## non-crystalline ZrO2, reaction Zr-O + H2 → Zr-H + H-O of one molecule with one Zr-O bond, in the product state for one representative 2.02 Å Zr–O bond, attacked Zr initially coordinated by 7 O, leaving O by 3 Zr at 107° and 145° to that bond
r²SCAN+rVV10 results
remark: a learned potential made the glass; other bonds change too; the attacked bond doesn't fully break
r(Zr_attacked–O_leaving): 2.12 Å
internuclear distance r between the target zirconium and the molecule's hydrogen atom that attacks it: 2.18 Å
distance between the attacking H of the molecule and the transferred H: 3.30 Å
distance d(O–H) between the leaving and transferred atoms: 0.98 Å